Calculated properties

According to r2SCAN ΔSCF on r2SCAN+rVV10 geometries, a Sn atom (in C6H18N3Sn; bonded to 3 N, and to O of the surface) of the adsorbed product of the step O-H* + Sn(NMe2)4 → O-Sn(NMe2)3* + HNMe2 on OH-terminated amorphous SiO2 (4.1 OH nm⁻²) (adsorbate coverage of 0.69 per nm²) (remark: not checked against measurements; one small patch, and a learned potential made the glass; the surface is metastable, as it has a lower form; the product may have lower forms) has a ΔEB(Sn 3d5/2) relative to Sn bonded to 4 N in gas-phase TDMASn of 1.14 eV, an initial-state part of the Sn 3d5/2 shift (relative to Sn bonded to 4 N in gaseous Sn(NMe2)4) of 1.61 eV and a final-state (screening) part of the Sn 3d5/2 shift (relative to Sn bonded to 4 N in gaseous Sn(NMe2)4) of -0.47 eV.